First-principles data

Calculations on ZrTiN2 [P4/mmm] with OFR2 yield a density of states within about 0.2 eV of the Fermi energy of 0.423 states/eV per atom, an avg. Fermi velocity v_F of 7.130 10⁵ m/s and an energy relative to the P-6m2 phase of -49.72 meV per atom.